An O atom (bonded to 1 In, 1 Ga and 1 Zn; 3.10 Å from the defect) at an O vacancy holding two H (charge +2; as one H on metal and a hydroxyl; the missing O was bonded to 2 In and 1 Ga; nearest metals Ga at 1.8 Å, In at 2.3 Å, In at 2.4 Å, Ga at 3.2 Å and In at 3.4 Å) in low-density a-InGaZnO4 model with ρ = 5.24 g·cm⁻³ was studied in HSE06 on r2SCAN geometries (remark: such values missed their lab check; a learned potential made the glass), where its C_Q(¹⁷O) equals 5.43 MHz.